amorphous In-Zn oxide (In:Zn = 1:3), O atom (neighbours Zn at 1.96 Å (which has 4 O), Zn at 2.00 Å (5 O), In at 2.10 Å (5 O), In at 2.47 Å (6 O)), defect-free, quenched sample 7, 1 eV broadening, energy scale calibrated to ZnO's measured peak | LAK with a full core hole on r2SCAN geometries (remark: not checked against measurements; a learned potential made the glass) | peak cross-section of the O K-edge absorption (1st of 3 peaks) 1.11 Mb | peak cross-section of the O K-edge absorption (2nd of 3 peaks) 0.80 Mb | peak cross-section of the O K-edge absorption (3rd of 3 peaks) 0.41 Mb
copper (space group Fm-3m, #225), ordered alloy with bismuth at a site fraction x = 1/16 on the copper sublattice, neutral Cu15Bi cell of space group Im-3m, uniaxial tension along [110], other stress components relaxed | r²SCAN | volume change (at 1% tensile strain) 0.2 % | volume change (at 2.5% tensile strain) 0.6 % | volume change (at 5% tensile strain) 0.9 % | volume change (at 6.2% tensile strain) 1.1 % | volume change (at 6.9% tensile strain) 1.1 % | volume change (at 7.5% tensile strain) 1.1 %
bare β-Si3N4 (10-10) surface, C atom (in CH3; bonded to 3 H, and to Si of the surface; one of 2 alike) of reacted GaMe3 (split into CH3Ga (on N) and 2 × CH3 (on Si)), adsorbate coverage of 0.76 per nm² | PBEsol ΔSCF on r2SCAN+rVV10 geometries (remark: its lab check passed, but had no case like this; other products may be lower) | core-level C 1s binding energy (from the vacuum level of the adsorbate-free surface, calibrated to one measured line) 290.27 eV
corundum (alumina), substitutional Cd impurity at the Al site, defect charge 0, electron spin 1/2, point symmetry ~C1 | r2SCAN on HSE06 geometries | net spin on all the Al atoms -0.01 electrons | net spin on all the Cd atoms 0.13 electrons | net spin on all the O atoms 0.88 electrons
a free-standing (011) film of 8 cation layers cut from polar orthorhombic (Pca21) ZrO2, polar axis c, with 3 HCl taken up on each face per 38 Å² cell | r2SCAN+rVV10 (remark: not checked against measurements; the bare film is only metastable; it may have no barrier to the lower form; sensitive to the arrangement of H; only metastable) | change in ionisation energy from the bare film (from the bulk band edge, mean of both faces) 2.10 eV
zinc oxide, substitutional Se impurity at the O site, ground-state configuration in each charge state | DD-r2SCAN (remark: not checked against measurements) | relaxation volume (charge 0) 15.5 Å³ | slope of the formation energy with tensile biaxial strain in the (001) plane (charge 0) -145 meV/% | slope of the formation energy with tensile strain under uniaxial stress along [100] (charge 0) -40 meV/%
non-crystalline In-Zn oxide of metal composition In:Zn = 1:1, O atom (bonded to 1 In and 3 Zn; 2.77 Å from the defect) at an O vacancy (charge +2; the missing O was bonded to 1 In and 2 Zn; nearest metals Zn at 2.1 Å, Zn at 2.1 Å, In at 2.5 Å, In at 3.4 Å and Zn at 3.5 Å) | LAK on r2SCAN geometries (remark: such values missed their lab check; a learned potential made the glass) | quadrupole coupling C_Q of ¹⁷O 1.97 MHz
otherwise H-saturated Si(001)(2×1) containing rebonded SB steps, reaction Br* + H* → HBr(g) (recombinative desorption) at the two atoms of the upper terrace's last dimer (Si-Br and Ge-H), 4.73 nm² simulation cell | HSE06-D3(BJ)//r2SCAN+rVV10 with a ωB97M-V cluster correction (remark: r2SCAN+rVV10 missed its lab check on barriers; a lower path may exist; no saddle was found) | activation barrier 2.82 eV
bare Nb(110) following sulfur adsorption, 4.3 × 10¹⁴ cm⁻² S added, reaction H2S(g) → S(surface) + H2(g), in-plane supercell area: 0.92 nm2 | rev-vdW-DF2//r2SCAN+rVV10 (remark: r2SCAN+rVV10 missed its lab check) | mean reaction energy (from zero up to this coverage) -3.37 eV
amorphous In-Ga-Zn oxide (In:Ga:Zn = 1:3:6), Zn atom (neighbours O at 1.88, 1.97 and 2.10 Å; H at 1.64 Å; nearest metal Zn at 2.64 Å; 1.61 Å from the defect) at an O vacancy holding one H (charge +1; as H on metal; the missing O was bonded to 1 Ga and 3 Zn; nearest metals Zn at 1.6 Å, Ga at 2.3 Å, Zn at 2.5 Å, Ga at 3.0 Å and Zn at 3.2 Å) | HSE06 on r2SCAN geometries (remark: such values missed their lab check; a learned potential made the glass) | quadrupole coupling C_Q of ⁶⁷Zn 35.6 MHz | field-gradient asymmetry η 0.59
Y2Si2O7 in the amorphous state, one H2O molecule, lowest-energy interstitial site of one cell, centre 2.37 Å from the nearest pristine host atom, shortest contact with the host H···O 1.75 Å, static configuration | r2SCAN+rVV10 (remark: a learned potential made the glass; for the intact gas, which may also react with the glass) | harmonic wavenumber of the guest with the glass held still (highest mode) 3600 cm-1 | harmonic wavenumber of the guest with the glass held still (2nd highest mode) 3280 cm-1 | harmonic wavenumber of the guest with the glass held still (3rd highest mode) 1630 cm-1 | harmonic wavenumber of the guest with the glass held still (4th highest mode) 810 cm-1 | harmonic wavenumber of the guest with the glass held still (5th highest mode) 690 cm-1 | harmonic wavenumber of the guest with the glass held still (6th highest mode) 550 cm-1
non-crystalline Ga-Zn oxide of metal composition Ga:Zn = 1:1, Ga atom (bonded to 4 O; 3.99 Å from the defect) at an O vacancy holding one H (charge -1; as H on metal; the missing O was bonded to 2 Ga and 2 Zn; nearest metals Ga at 1.1 Å, Ga at 1.7 Å, Zn at 2.3 Å, Zn at 2.4 Å and Zn at 3.5 Å) | HSE06 on r2SCAN geometries (remark: such values missed their lab check; a learned potential made the glass; metals trap two of the electrons) | quadrupole coupling C_Q of ⁷¹Ga 21.1 MHz
4H-silicon carbide, defect pair of a substitutional Sc impurity at the Si site and a substitutional P impurity at the C site, 4H structure, defect charge +1, electron spin 1/2, C and Si lattice sites both quasicubic, nearly Cs-symmetric | DD-PBE0 on HSE06 geometries | net spin on all the C atoms 0.85 electrons | net spin on all the P atoms 0.01 electrons | net spin on all the Sc atoms 0.09 electrons | net spin on all the Si atoms 0.05 electrons
Ge dangling bond back-bonded to three Ge atoms near the Al2O3/Ge(001) interface, 0.6 Å into the Ge from interface 2, the lower (001) face of Ge against Al2O3, total charge -1, reaction: Ge-H + H in a bond of the channel → bare Ge + H2 | r2SCAN + harmonic transition-state theory (remark: one path at one site in one model; the bonds that change differ from those named; the products have a lower arrangement; only H's modes are counted; no tunnelling; not checked against measurements) | kinetic isotope effect on the reverse rate, hydrogen over deuterium (at 125 °C) 3.4 | kinetic isotope effect on the reverse rate, hydrogen over deuterium (at 400 °C) 2.5
IGZO (space group P2/m, #10), defect pair of the O self-interstitial and a substitutional W impurity at the In site, cation-ordered structure, In site coordinated by 6 O, average distance 2.19 Å, total magnetic moment 1 μB for q = +2 and 0 μB for q = +1, metastable configuration for q = +2 | HSE06 (remark: one charge is never the lowest (negative U); from an extrapolated curve; such values missed their lab check) | relaxation energy (charge +2, from the geometry of charge +1) 1.28 eV | Huang Rhys factor (charge +2, from the geometry of charge +1) 63
otherwise bare InAs(110), reaction In(CH3)2* → InCH3* + CH3* (decomposition of an adsorbed fragment; the group's CH3 moves to a surface In atom that is three or more bonds from its site, and its In atom bonds to a surface In atom that is bonded to its site) at two bonded surface atoms (In-CH3 and As-In(CH3)2), 1.57 nm² simulation cell | r2SCAN+rVV10 | length of the new C-In bond in the product 2.19 Å | In-In distance in the product between the atoms that were meant to bond 3.44 Å
an O vacancy near the interface of Al2O3 on In-terminated InAs(001), 3.2 Å into the amorphous Al2O3 from interface 2, the lower cation-terminated (001) face of InAs against Al2O3, at a site bonded to 3 Al | HSE06 (remark: one site in one model) | net spin moment (charge state +2) 0.00 μB | shortest distance across the vacancy, Al-Al (charge state +2) 3.07 Å
amorphous In-Zn oxide (In:Zn = 5:1), O atom (bonded to 2 In and 2 Zn; 3.31 Å from the defect) at an O vacancy (charge 0; the missing O was bonded to 2 In and 2 Zn; nearest metals In at 1.6 Å, Zn at 1.9 Å, In at 2.2 Å, Zn at 2.7 Å and In at 3.8 Å) | HSE06 on r2SCAN geometries (remark: such values missed their lab check; a learned potential made the glass; it may ionize in a larger cell) | quadrupole coupling C_Q of ¹⁷O 1.35 MHz
cubic SrTiO3 (Pm-3m) with H on 4.17% of the O sites (2.1×10²¹ cm⁻³), periodic array of neutral dopants, at the undoped r2SCAN lattice, no spin-orbit coupling | TASK on r2SCAN geometries (remark: the same calculation in HSE06 missed its lab check) | computed change in the band gap on doping (between the host-like band edges) 0.284 eV
dried amorphous SiO2, with strained, exposed Si and 1.4 free OH per nm², C atom (in C6H16NSi; bonded to H, N and 2 C; one of 2 alike) of reacted SiH3(NiPr2) (split into C6H16NSi (on O) and H (on Si)), coverage 0.69 per nm² | HSE06 ΔSCF on r2SCAN+rVV10 geometries (remark: not checked against measurements; one small patch, and a learned potential made the glass; the surface is metastable, as it has a lower form; other products may be lower) | core-level C 1s binding-energy shift (relative to C bonded to H, N and 2 C in gaseous SiH3(NiPr2)) -0.15 eV
bare Ru(0001), ordered monolayer of the phosphonic acid C6H6F9O3P (R-PO(OH)2 → RPO3H* + ½ H2, R = 1H,1H,2H,2H-perfluorohexyl), 3.17 molecules per nm², 2 per cell | optB88-vdW on rev-vdW-DF2 geometries (remark: not checked against measurements) | reaction energy per molecule (from the uncoated surface and the gas, negative if favourable) -2.76 eV
theta-tantalum nitride, diffusion of the C_N-V_N complex, path: the lowest for long-range travel within one plane | RPBE (remark: a rival form or path lies close; a doubtful electronic state; not checked against measurements) | migration volume (positive if pressure raises the barrier) 2.5 Å³ | slope of the migration barrier with tensile biaxial strain in the (001) plane -203 meV/% | slope of the migration barrier with tensile strain under uniaxial stress along [100] (minimum over orientations) -129 meV/% | slope of the migration barrier with tensile strain under uniaxial stress along [100] (maximum over orientations) -7 meV/%
AlTa2C (space group P63/mmc, #194), substitutional Pd impurity at the Al site | optB86b-vdW on r2SCAN geometries (remark: not checked against measurements) | solution energy (against bulk Pd and bulk Al) 0.20 eV
silicon, defect pair of a substitutional Se atom and a substitutional Au atom, charge +2, spin 1/2, about Cs symmetry, nucleus: Si with 3 Si at 2.32 to 2.35 Å and 1 Au at 2.41 Å, with the most spin | PBEsol on HSE06 geometries (remark: the isotropic part lacks core polarization) | isotropic ²⁹Si hyperfine coupling a -46.6 MHz | axial ²⁹Si hyperfine coupling b (A∥ = a + 2b) -21.8 MHz
AlAs(110), otherwise clean, reaction AsH3(g) + Cl* → AsH2* + HCl(g) (exchange with a surface group; the molecule's H atom bonds to the surface group's Cl atom, and the rest of the molecule stays on the surface) at a surface Al atom, with H bonded to a neighboring As, cell area 1.36 nm² | HSE06-D3(BJ)//r2SCAN+rVV10 (remark: its k-points omit Γ, so the gap may be too wide) | computed gap of the thin slab with its surface states (before the step) 2.27 eV | highest occupied level of the slab (before the step, relative to vacuum) -6.17 eV | lowest unoccupied level of the slab (before the step, relative to vacuum) -3.89 eV | computed gap of the thin slab with its surface states (after the step, with any gaseous product gone) 2.08 eV | highest occupied level of the slab (after the step, with any gaseous product gone, relative to vacuum) -5.94 eV | lowest unoccupied level of the slab (after the step, with any gaseous product gone, relative to vacuum) -3.86 eV
a 6-layer stack of WSe2 in AbA BcB CaC AbA BcB AbA stacking, sites lettered from the bottom, anions in capitals | rev-vdW-DF2 (remark: not checked against measurements; sensitive to the choice of valence shells) | interlayer binding energy (per interface) 22.50 meV/Å²
gaseous RuH(CO), name: carbonylhydridoruthenium | binary-encounter-Bethe (BEB) theory on G0W0 levels//ωB97X-D3(BJ) (remark: not checked against measurements) | total electron-impact ionization cross section at 8 eV 0.00647 Å² | total electron-impact ionization cross section at 10 eV 0.607 Å² | total electron-impact ionization cross section at 12 eV 1.54 Å² | total electron-impact ionization cross section at 15 eV 2.96 Å² | total electron-impact ionization cross section at 20 eV 5.29 Å² | total electron-impact ionization cross section at 30 eV 8.23 Å²
O vacancy near the interface of monoclinic-phase HfO2(001) on an amorphous SiO2 layer, 2.2 Å into the amorphous SiO2 from interface 1, total charge 0, reaction: among the atoms of Si-Si + HCl, a step that breaks Si-Si and Cl-H and forms Hf-Cl, Hf-O, Si-Cl, Si-O and Si-H | r2SCAN+rVV10 (remark: one path at one site in one model; not checked against measurements) | energy of the initial state relative to the neutral site alone and HCl in the gas -0.51 eV | energy of the final state relative to the neutral site alone and HCl in the gas -2.73 eV
reaction Rh(EtCp)(cod)* → Rh(cyclo[C(CHCH3)CHCHCHCH])(cod)* + H* on Rh(100), cod: 1,5-cyclooctadiene | harmonic transition-state theory on r2SCAN+rVV10//rev-vdW-DF2 (remark: the same calculation in rev-vdW-DF2 missed its lab check on barriers) | log10 of the reaction probability per collision from the gas (300 °C) 0.0
gaseous Y(NHMe)3, name: tris(methylamido)yttrium | ωB97X-D3(BJ) | Hirshfeld charge on the Y atom 0.85 e | Hirshfeld charge on each methylamido ligand -0.29 e
bare monoclinic HfO2(-111), Cl atom (bonded to Al) of intact adsorbed AlCl3, coverage 0.76 per nm² | r2SCAN+rVV10 | bond length Cl-Al 2.09 Å | height above the adsorbate-free surface's top heavy atom 3.1 Å
AlCl* → Al* + Cl* step on Al/Rh-terminated RhAl(110) carrying a preadsorbed oxygen density of 8.9 per nm², periodic surface cell of 1.01 square nanometres | rev-vdW-DF2 (remark: this method missed its lab check on clean surfaces' barriers; the saddle has no imaginary mode on a rigid slab; the surface itself rearranges; the layer rearranges into a higher form than its reference, and a lower one may exist; may include a further rebuilding of the surface) | energy of the transition state less that on the clean surface, both relative to the gas -0.97 eV